First-principles data

Within r²SCAN+rVV10, Ba₂AgIn₄Al₃ (P4̄m2) is found to have a ΔEf of -0.4 eV atom⁻¹.
Within r²SCAN+rVV10, B2 IrAl (Pm3̄m) ((111) in-plane biaxial strain of +1.5%) is found to have a theoretical bandgap energy of 0.0 eV.
Within SOGGA, Zn₂In₂GaGe (P1̄) (ordered P1̄ structure with 33% unlike-atom pairs) is found to have a mean density of states in a window of roughly ±0.4 eV centred on EF of 0.356 states/eV per atom.
Nb2GaAl3 (R-3m) was studied in PBEsol+DMFT, where its theoretical bandgap energy equals 0.0 eV.
Cr2Te2BrI (Pmm2) (spins alternating (110) planes) was studied in HSE, where its magnetization M equals 0.0 μB per atom.
ReIr₃ (P6₃/mmc) was studied in OFR2, where its average volume per atom equals 14 Å³ per atom.
CoNiB₂ (Pmc2₁) was studied in GGA-PBEsol, where its theoretical bandgap energy equals 0.0 eV.
Fe₂Co₃Ge (P3̄m1) was studied in SevenNet-l3i5 (machine-learned potential), where its C11 equals 262.6 GPa, its C12 equals 135.7 GPa, its C13 equals 112.7 GPa, its C33 equals 305.9 GPa and its C44 equals 29.53 GPa.
BaSiSe3 (C2/m) was studied in r²SCAN, where its average volume per atom equals 29 Å³ per atom.
Within RPA@r²SCAN, LiNbPtZn (F4̄3m) is found to have a ΔEf of -0.5 eV atom⁻¹.
PdGaSn (P4mm) (at p = 4 GPa) was studied in vdW-DF-cx, where its theoretical bandgap energy equals 0.0 eV.
Ag₂SnCl₆ (R3̄) ((0001) in-plane biaxial strain of -1%) was studied in r²SCAN+D3(BJ), where its a equals 6.578 Å, its ρ equals 4.267 g/cc, its avg. NN distance rNN equals 2.489 Å, its shortest bond length from Cl to its first coordination sphere equals 2.453 Å, its longest Cl–neighbour distance in the first coordination sphere equals 2.926 Å and its lattice strain perpendicular to the (0001) planes equals 0.609 %.